First-principles data

1. Ru(0001) surface with a (2×2) overlayer of O in hcp hollows at 0.25 ML coverage, band of the Ru-O stretch of O bonded to Hf and three Ru (3 modes per cell) at the reacting site after the step Hf(NMe2)4 → Hf(NMe2)3* + NMe2*, cell area 1.0 nm²: r2SCAN+rVV10 (remark: not checked against measurements; the product may have lower forms) out-of-plane IR intensity per cell 11 km/mol
2. C on Si's site near the interface of nitrided SiO2 on the polar faces of 4H-SiC, 0.7 Å into the 4H-SiC from interface 1, the Si face, (0001), of 4H-SiC against nitrided SiO2, at a site bonded to 3 C + 1 N: r2SCAN meta-GGA (remark: one site in one model; one charge is only metastable; the same calculation in HSE06 missed its lab check) trap energy E_T − E_V for the 0/-2 transition, with E_V of 4H-SiC 2.61 eV, trap energy E_T − E_V for the -1/-2 transition, with E_V of 4H-SiC 2.76 eV
3. the gas-phase protolysis RhClF5 + HCl → RhCl2F4 + HF: PW6B95-D3(BJ)//ωB97X-D3(BJ) (remark: the same calculation in ωB97M-V missed its lab check on activation energies) ΔH‡ for the quartet channel at T = 298 K referenced to the isolated reactants -38.9 kJ/mol
4. 4H-SiC (space group P6₃mc, No. 186), Mg_Si–Cᵢ complex, 4H polytype, charge +1, spin 1/2, on the quasi-cubic site of Si, about Cs symmetry, nucleus: Si with 4 C at 1.88 to 1.91 Å, 2.39 Å from the atom with the most spin: HSE06 hybrid DFT Voronoi spin population of the atom 0.040 electrons, integrated s spin density inside the atomic PAW sphere 0.007 electrons, local p-channel spin population (PAW-sphere projection) 0.007 electrons, d contribution to the site's PAW-sphere spin magnetisation 0.012 electrons
5. Re (space group P6₃/mmc, No. 194), substrate-free layer, 1.91 nm thick, parallel to the (101̄0) plane, atomic layers: 16, termination: Re (both surfaces), as-cut outer layer spacing: 0.80 Å: r2SCAN meta-GGA (remark: not checked against measurements) energy per atom relative to the bulk crystal at 0 K 0.296 eV/atom, excess energy per unit nominal surface area at 0 K 3.08 J/m2
6. antipolar o-ZrO₂ (Pbca) with 6.25% of cation sites occupied by Ba and 12.5% by Nb, 0 GPa, Zr₂₆Nb₄Ba₂O₆₄ quasirandom supercell, single configuration: HSE06 on r2SCAN+rVV10 geometries (remark: not checked against measurements) highest occupied state relative to that of the ferroelectric Pca2_1 phase (anion alignment) 0.03 eV, CBO with respect to the polar Pca21 phase, aligned at the anions -0.07 eV
7. gaseous Rh(EtCp)(C2H4)2, name: (ethylcyclopentadienyl)bis(ethylene)rhodium: binary-encounter-Bethe (BEB) theory on G0W0 levels//ωB97X-D3(BJ) (remark: not checked against measurements) Maxwellian electron-impact ionization rate coefficient at T_e = 2 eV 2e-15 m³/s, Maxwellian electron-impact ionization rate coefficient at T_e = 3 eV 1.2e-14 m³/s, Maxwellian electron-impact ionization rate coefficient at T_e = 5 eV 6.4e-14 m³/s, Maxwellian electron-impact ionization rate coefficient at T_e = 10 eV 2.9e-13 m³/s
8. α-quartz SiO₂ (space group P3₂21, No. 154), Al_Si–Kᵢ complex, charge +1, spin 1/2, about C1 symmetry, nucleus: O with 2 Si at 1.61 to 1.63 Å, 4.84 Å from the atom with the most spin: r2SCAN on HSE06 geometries (remark: HSE06, which gave the structure, may spread the hole too far) oxygen-17 quadrupole coupling constant (QCC) -5.09 MHz, Voronoi spin population of the atom 0.023 electrons
9. C diffusion in θ-CuAl₂ toward the Al-terminated (001) surface, from the preferred subsurface site in the top 2.15 Å to the preferred adsorption site, at 1.4 C atoms per nm²: BEEF-vdW on rescaled rev-vdW-DF2 geometries (remark: not checked against measurements; a lower minimum on the inner side makes the barrier from there higher; the highest saddle may be that of a move along the surface; not the effective barrier, as the route passes a lower minimum that would trap the atom) energy of the saddle point relative to the starting site, without zero-point energy 0.67 eV
10. Cl/Cu(100) at a coverage of 7.9 atoms/nm², recoil ejection of CuCl from the surface, CuCl kicked as a unit along the outward surface normal, shared ligands included, bound by 8 Cu-Cu, 1 Cu-Cl and 3 Cl-Cu bonds, Cu 1.66 Å below the topmost atom, 1.01 nm² supercell, T = 0 K: RPBE on r2SCAN geometries (remark: the same calculation in r2SCAN missed its lab check on differences between elements' cohesive energies) ΔE for removal of neutral CuCl to infinity (all atoms frozen) 2.77 eV
11. m-HfO₂, Sc_Hf–Ta_Hf complex, lowest-energy configuration for each charge state: r2SCAN meta-GGA (remark: not checked against measurements) ΔV_rel (q = -1, E_F = E_V) -0.3 Å3, charge-state -1 relaxation volume, Fermi level pinned to the conduction band edge -1.2 Å3
12. amorphous Ga-Zn oxide (Ga:Zn = 1:2), O atom (bonded to 4 Zn; 2.71 Å from the defect) at an O vacancy (charge 0; the missing O was bonded to 4 Zn; nearest metals Zn at 1.4 Å, Zn at 1.4 Å, Zn at 1.7 Å, Zn at 3.1 Å and Zn at 3.4 Å): HSE06 on r2SCAN geometries (remark: such values missed their lab check; a learned potential made the glass) ¹⁷O C_Q -2.07 MHz
13. PtAl₂ (space group Fm3̄m, No. 225), substrate-free layer, 1.46 nm thick, parallel to the (110) plane, 7-monolayer film, J ∥ [11̄0], 300 K: RPBE on rescaled r2SCAN geometries (remark: not checked against measurements) width-normalized ballistic conductance at ΔE_F = -0.2 eV 11.9 G₀/nm, width-normalized ballistic conductance at ΔE_F = -0.1 eV 12.4 G₀/nm, width-normalized ballistic conductance at ΔE_F = +0.1 eV 12.6 G₀/nm, width-normalized ballistic conductance at ΔE_F = +0.2 eV 13.1 G₀/nm
14. a shorted capacitor of polar (Pca21) ZrO2 (111) between Ru(0001) electrodes, 6 cation planes thick, hcp Ru strained to fit the film, abrupt single-domain model, polarization counted from cubic fluorite, with 1 O removed for each outermost cation at its top interface, polarized away from the top interface: HSE06 band edges on the r2SCAN+rVV10 line-up (remark: this method missed its lab check) n-type SBH (polarization away from the interface) 1.82 eV, E_C − E_F at the interface that the polarisation points towards 2.22 eV, depth of the valence-band maximum below the electrode Fermi level (P away from the interface) 3.68 eV, hole injection barrier at the electrode to which the polarization points 3.28 eV
15. amorphous Si3N4 with 4.3 F and 4.3 NH per nm², C atom (bonded to 2 H, O and C) of intact adsorbed EtOH, coverage 0.86 per nm²: r2SCAN+rVV10 (remark: one small patch, and a learned potential made the glass; the surface is metastable, as it has a lower form) d_C-H 1.09 Å, d_C-O 1.46 Å, bond distance R(C–C) 1.51 Å, vertical offset Δz from the highest non-H atom of the pre-adsorption surface 1.2 Å
16. a-In-W-O (In:W = 5:1) containing an H_i defect, defect charge -1, H bridging two In at 1.87 and 1.91 Å, H to nearest O 2.75 Å: r2SCAN meta-GGA (remark: a learned potential made the glass; this method's wavenumbers just missed their lab check) wavenumber of the stiffest harmonic H mode 1461 cm⁻¹, Q_B(H) -0.42 e
17. amorphous ternary oxide containing gallium and zinc in a mole ratio of 5 to 1, O atom (neighbours Ga at 1.89 Å (which has 4 O), Ga at 1.92 Å (5 O), Ga at 1.94 Å (5 O)), melt-quench model no. 7, without defects, 1 eV smearing, energy calibration from the experimental ZnO peak position: r2SCAN with half a core hole (remark: not checked against measurements; a learned potential made the glass) maximum cross-section σ_max of the 1st of 3 O K-edge absorption peaks 1.15 Mb, oxygen K-edge photoabsorption cross section at peak 2 of 3 1.03 Mb, σ_peak (O K-edge XAS, peak 3 of 3) 0.54 Mb
18. amorphous In2O3, In atom (bonded to 6 O at 2.01 to 2.48 Å), defect-free, quenched sample 7: HSE06 on r2SCAN geometries (remark: such values missed their lab check, which had only other elements; a learned potential made the glass) ¹¹⁵In nuclear quadrupole coupling constant (C_Q) -201 MHz
19. ZrO₂ (Pca2₁) doped with Ce at 12.5% of the cation sublattice, (111)-oriented film at 0% epitaxial strain, biaxial, one Zr₂₈Ce₄O₆₄ special quasirandom structure, uniform switching in which polar layers become spacers and vice versa: DFT (PBEsol) (remark: the same calculation in r2SCAN+rVV10 missed its lab check; real films switch at far lower fields) intrinsic E_c from the steepest slope of the path (forward) 6.8 MV/cm, intrinsic coercive field from the maximum slope of the switching path, backward 5.7 MV/cm
20. amorphous multicomponent oxide with In, Ga and Zn cations in a mole ratio of 1:3:6, O atom (neighbours Ga at 1.81 Å (which has 4 O), Zn at 1.96 Å (5 O), In at 2.11 Å (6 O)), melt-quench model no. 6, without defects, 1 eV smearing, energy calibration from the experimental ZnO peak position: r2SCAN with half a core hole (remark: not checked against measurements; a learned potential made the glass) maximum cross-section σ_max of the 1st of 3 O K-edge absorption peaks 1.05 Mb, oxygen K-edge photoabsorption cross section at peak 2 of 3 0.80 Mb, σ_peak (O K-edge XAS, peak 3 of 3) 0.38 Mb
21. gaseous SiHI, name: iodosilylene: binary-encounter-Bethe (BEB) theory on G0W0 levels//ωB97X-D3(BJ) (remark: not checked against measurements) electron energy E_max at peak ionization cross section 51 eV
22. substitutional La on the Ru site in amorphous Ru₇₀Ta₃₀, averaged over sites: RPBE on r2SCAN geometries (remark: not checked against measurements; a learned potential made the glass) substitutional defect formation energy (bulk La and bulk Ru reservoirs) 1.84 eV
23. low-density non-crystalline InGaZnO₄ (mass density 4.75 g/cm³), O atom (of a hydroxyl; neighbours Ga at 1.89 Å (which has 4 O), In at 2.17 Å (5 O); H at 0.977 Å; 0.98 Å from the defect) at interstitial H (charge +1; as a hydroxyl; nearest metals Ga at 2.5 Å, Ga at 2.7 Å, In at 2.8 Å, Ga at 3.3 Å and Ga at 3.9 Å), spectral broadening 1 eV, measured ZnO peak used as the energy calibration standard: r2SCAN with half a core hole (remark: not checked against measurements; a learned potential made the glass; includes a lasting rearrangement of the glass) maximum cross-section σ_max of the 1st of 2 O K-edge absorption peaks 1.23 Mb, oxygen K-edge photoabsorption cross section at peak 2 of 2 0.52 Mb
24. elementary step CH₃C* → CH₃* + C* on NiAl(100) with Al termination: optB88-vdW//rev-vdW-DF2 (remark: the same calculation in rev-vdW-DF2 missed its lab check) activation barrier relative to the adsorbed reactant 1.47 eV